Formula & System & Method & Remark & Result \\
\hline
β-Si3N4(10-10) with 4.5 NH2 and 4.5 NH per nm², in which F has replaced 3.0 NH2 per nm² & 1.32 nm² cell & r²SCAN+rVV10 & - & mean Bader charge before modification of surface Si bonded to 1 F of the added atoms 3.21 e; mean net atomic charge (Bader) after modification, surface Si with 1 added F neighbours 3.26 e; starting mean length of the surviving Si–N back bonds at surface Si to which 1 added F will be bonded 1.733 angstrom; d_bb(Si–N), mean over intact back bonds, after modification, surface Si bonded to 1 added F 1.712 angstrom \\
initially bare Rh(111), after adsorbing 4.0 Br per nm² & 0.75 nm² cell & r²SCAN+rVV10 & r2SCAN+rVV10's magnetism here may be an artefact & mean Bader charge before modification of surface Rh bonded to 1 Br of the added atoms -0.05 e; mean net atomic charge (Bader) after modification, surface Rh with 1 added Br neighbours 0.06 e; avg. Rh-Rh back bond length, surface before modification, intact bonds, surface Rh with 1 added Br 2.668 angstrom; mean d(Rh–Rh) of intact back bonds, post-modification, surface Rh with 1 added Br 2.672 angstrom \\
initially bare α-Al2O3(1-102), after replacing 0.8 O per nm² by 2 F each & 1.22 nm² cell & r²SCAN+rVV10 & - & mean Bader charge before modification of surface Al bonded to 1 F of the added atoms 2.58 e; mean net atomic charge (Bader) after modification, surface Al with 1 added F neighbours 2.59 e; starting mean length of the surviving Al–O back bonds at surface Al to which 1 added F will be bonded 1.909 angstrom; d_bb(Al–O), mean over intact back bonds, after modification, surface Al bonded to 1 added F 1.863 angstrom \\
GaN(0001) having three Ga–NH2 and one Ga–NH3 per four top-layer Ga atoms, with 5.7 Ga–NH2 per nm² then converted to Ga–Br & 1.05 nm² cell & r²SCAN+rVV10 & a rebuilt layer, which a real surface needn't reach; the polar slab has an unscreened field & mean Bader charge before modification of surface Ga bonded to 1 Br of the added atoms 1.68 e; mean net atomic charge (Bader) after modification, surface Ga with 1 added Br neighbours 1.61 e; starting mean length of the surviving Ga–N back bonds at surface Ga to which 1 added Br will be bonded 1.944 angstrom; d_bb(Ga–N), mean over intact back bonds, after modification, surface Ga bonded to 1 added Br 1.935 angstrom \\
hydroxylated monoclinic ZrO2(001) surface bearing 7.5 bridging OH/nm², after 3.7 OH/nm² were substituted by Cl & 1.07 nm² cell & r²SCAN+rVV10 & - & mean Bader charge before modification of surface Zr bonded to 1 Cl of the added atoms 2.66 e; mean net atomic charge (Bader) after modification, surface Zr with 1 added Cl neighbours 2.64 e; starting mean length of the surviving Zr–O back bonds at surface Zr to which 1 added Cl will be bonded 2.127 angstrom; d_bb(Zr–O), mean over intact back bonds, after modification, surface Zr bonded to 1 added Cl 2.123 angstrom \\
H/c-TaN(100) (cubic phase) with 7.8 H atoms nm⁻² adsorbed on the originally clean surface & 0.77 nm² cell & r²SCAN+rVV10 & a rebuilt layer, which a real surface needn't reach; r2SCAN+rVV10's magnetism here may be an artefact; the starting surface has a lower form & mean Bader charge before the modification, lifted surface Ta bonded to 3 H of the added atoms 1.66 e; mean Bader charge on the modified surface, lifted Ta bonded to 3 added H 0.95 e; mean d(Ta–N) of intact back bonds before modification (lifted surface Ta bearing 3 added H) 2.325 angstrom; mean bond length after surface treatment for the retained back bonds to nitrogen of a lifted surface tantalum atom binding 3 added H 2.145 angstrom \\
initially unpassivated, dimerized silicon (100) in the buckled p(2×2) structure, after taking up 5.1 HBr per nm² by adsorption & 1.18 nm² cell & r²SCAN+rVV10 & a rebuilt layer, which a real surface needn't reach & mean Bader charge before the modification, lifted surface Si bonded to 3 Br of the added atoms -0.36 e; mean Bader charge on the modified surface, lifted Si bonded to 3 added Br 1.72 e \\
Ge(110), with one H on each top Ge atom, after adsorbing 8.8 H per nm² & 1.36 nm² cell & r²SCAN+rVV10 & a rebuilt layer, which a real surface needn't reach & mean Bader charge before modification of surface Ge bonded to 1 H of the added atoms 0.10 e; mean net atomic charge (Bader) after modification, surface Ge with 1 added H neighbours 0.41 e; avg. Ge-Ge back bond length, surface before modification, intact bonds, surface Ge with 1 added H 2.443 angstrom; mean d(Ge–Ge) of intact back bonds, post-modification, surface Ge with 1 added H 2.423 angstrom \\
initially unmodified, bare monoclinic WO3(001) in which 5.5 O per square nanometre have each given way to 2 Cl & 1.08 nm² cell & r²SCAN+rVV10 & a rebuilt layer, which a real surface needn't reach & mean Bader charge before the modification, lifted surface W bonded to 5 Cl of the added atoms 3.12 e; mean Bader charge on the modified surface, lifted W bonded to 5 added Cl 2.62 e; mean d(W–O) of intact back bonds before modification (lifted surface W bearing 5 added Cl) 1.873 angstrom; mean bond length after surface treatment for the retained back bonds to oxygen of a lifted surface tungsten atom binding 5 added Cl 1.751 angstrom \\
a rearranged form of bare C54-TiSi2(001), after adsorbing 30.6 F per nm² & 1.57 nm² cell & r²SCAN+rVV10 & a rebuilt layer, which a real surface needn't reach & mean Bader charge before modification of surface Ti bonded to 1 F of the added atoms 1.25 e; mean net atomic charge (Bader) after modification, surface Ti with 1 added F neighbours 1.35 e; average length of intact back bonds to Si and Ti before modification, for surface Ti that bonds to 1 added F 2.701 angstrom; average bond length d_avg of unbroken back bonds to Si and Ti (modified surface, surface Ti bonded to 1 added F) 2.746 angstrom \\
initially bare amorphous InGaZnO4, after adsorbing 3.4 HF per nm² & 1.16 nm² cell & r²SCAN+rVV10 & a rebuilt layer, which a real surface needn't reach; one patch of a glass that a learned potential made & mean Bader charge before modification of surface Ga bonded to 1 F of the added atoms 1.91 e; mean net atomic charge (Bader) after modification, surface Ga with 1 added F neighbours 1.99 e; starting mean length of the surviving Ga–O back bonds at surface Ga to which 1 added F will be bonded 1.878 angstrom; d_bb(Ga–O), mean over intact back bonds, after modification, surface Ga bonded to 1 added F 1.838 angstrom \\
initially bare GaAs(110) surface at HBr coverage of 6.7 nm⁻² & 1.35 nm² cell & r²SCAN+rVV10 & a rebuilt layer, which a real surface needn't reach & mean Bader charge before modification of surface As bonded to 1 H of the added atoms -0.76 e; mean net atomic charge (Bader) after modification, surface As with 1 added H neighbours -0.29 e; starting mean length of the surviving As–Ga back bonds at surface As to which 1 added H will be bonded 2.454 angstrom; d_bb(As–Ga), mean over intact back bonds, after modification, surface As bonded to 1 added H 2.441 angstrom \\